- monoclinic hafnium dioxide, Mo at an interstitial site (Mo_{i}), net spin 0 μB at charge 0 and 1 μB at charge -1, in a metastable form at charge 0: DFT-HSE06 (remark: a lower electronic state was found; such energies were too low in their lab check) vertical excitation energy from the defect level to the CBM, initial charge state -1 1.94 eV